V6WMn2 in C2/m by r2SCAN -> volume-normalized absorption cross section of a small nanosphere in water (400–700 nm) 9.5 μm²/μm³, volume-normalized absorption cross section of a small nanosphere in water (700–1350 nm) 3.8 μm²/μm³
Cd$_{2}$At$_{3}$Br in Pmm2, no. 25 by r2SCAN+rVV10 shifted to the HSE06 gap -> refractive index along the a axis at 589 nm 2.38, n$_{b}$(589 nm) 2.47, c-axis refractive index at 589 nm 2.40